First-principles data

| Compound | Symmetry | Method | Result |
|---|---|---|---|
| BaMnWO6 | P312, no. 149 | r²SCAN+U | effective mass of electrons in the (001) plane 2.1 m0; electron effective mass along [001] 15 m0 |
| C8H8Ag2CoN6O11 | P-1 | r²SCAN+rVV10 | electron density-of-states effective mass 15 m0; effective DOS N_c (T = 300 K) 1.5e+21 cm⁻³; separation between the lowest conduction band and the next one of the same spin 0.23 eV; density of states effective mass of holes 25 m0; effective density of states in the valence band at 300 K 3.1e+21 cm⁻³; energy separation to the next valence band of the same spin 0.02 eV |
| CsCuFeF6 | P-1, no. 2 | r²SCAN+U | calculated minimum direct energy gap 2.70 eV |
| W2CrMn5B2 | P4/mbm | r2SCAN | V_zz(W) 13.3 ×10²¹ V/m²; EFG asymmetry parameter η at the W site 0.35; V_zz(Cr) -1.76 ×10²¹ V/m²; EFG asymmetry parameter η at the Cr site 0.09; absolute value of eQV_zz/h at the chromium nucleus 6.39 MHz; highest nuclear quadrupole resonance frequency of chromium 3.20 MHz |
| CuAgSb | F-43m, no. 216 | r2SCAN | average interband ε₂ between 800 and 2500 nm 14 |
| Na2Sr(CO3)2 | R-3, no. 148 | r2SCAN | hole effective mass in the ab plane 5.6 m0; hole effective mass along c 11 m0 |
| BaGaPaO5 | C2/c, no. 15 | r²SCAN shifted to the HSE06 gap | static refractive index n(0) 1.85; high-frequency dielectric constant 3.43; n(589 nm) 1.88; double refraction at long wavelengths 0.037; double refraction for 589 nm light 0.038; Abbe no. 43 |
| Mn5Ge3 | I4/mcm, no. 140 | r2SCAN | density of states at the Fermi level 0.42 per eV per atom |
| Al2CrCl8 | Pca21, no. 29 | r²SCAN+U+rVV10 | magnetization 0.17 T |
| Y5Co2Bi | I4/mcm | r2SCAN | average volume per atom 25.3 Å^3/atom |
| LaGa2Sn | P4/mmm, no. 123 | r2SCAN | number of electrons in occupied 5d states per La atom 2.5; occupied La 5d band centre relative to E_F -2.57 eV; number of electrons in occupied 4f states per La atom 0.2; occupied La 4f band centre relative to E_F -1.34 eV; number of electrons in occupied 4s states per Ga atom 1.3; occupied Ga 4s band centre relative to E_F -5.53 eV |
| Sr2RhCu3Sb4 | P-4m2, no. 115 | r2SCAN | average volume per atom 22.4 Å^3/atom |